At the OFR2 level, ZnGePAs [R3m] (under 2 GPa) shows a density of states within about 0.2 eV of the Fermi level of 0.059 states/eV per atom.

According to PBEsol, InGa₂P₃ [P6₃mc] (remark: doubtful) has a lattice thermal conductivity along the c axis at 300 K of 29.72 W/(m K).

At the PBEsol level, Hf₂ZnGa [Amm2] (remark: without LO-TO splitting) shows a highest zone-center phonon of 248 cm⁻¹.

According to r2SCAN, ScSbO3 [R3m] has an electron effective mass of 0.61 electron masses.